- O vacancy with Mg in place of Hf beside it near the interface of amorphous HfO2 on amorphous SiO2, 0.3 Å into the a-HfO₂ from interface 1: r2SCAN (remark: one site in one model; a metastable level in HSE06; the same calculation in HSE06 missed its lab check) transition level above valence band of amorphous HfO2 (-1/-2) 2.87 eV
- O vacancy in the vicinity of the a-Al₂O₃/a-HfO₂ interface, 0.9 Å into the a-Al₂O₃ from interface 1: HSE06 (remark: one site in one model; a metastable level; a lower structure may be missing; this method missed its lab check) transition level above valence band of amorphous HfO2 (+2/+1) 3.96 eV